r²SCAN gives orthorhombic Ca₃AsN a formation energy of -1.30 eV/atom.
HSE06+D3 predicts that SbAs₇Te₈Se₄ (space group R3m) (nonmagnetic calculation) has a formation energy of -0.06 eV/atom.
r2SCAN+D4 predicts that Ge4As2Te7 (space group R-3m) has a formation energy of 0.00 eV/atom.
r2SCAN+U gives ZrWO₄ (space group I4₁/amd) a formation energy of -2.87 eV/atom.
r2SCAN+rVV10 gives Cd₃In₂Te₆ (space group R3) a formation energy of -0.47 eV/atom.
r²SCAN gives Ru₄Ir₃ (space group P6₃/m) a formation energy of -0.04 eV/atom.
r²SCAN predicts that Fe₃NiSi (space group C2/m) has a formation energy of -0.23 eV/atom.
HSEsol predicts that Mg4TeSe3 (space group Pmn21) has a formation energy of -1.31 eV/atom.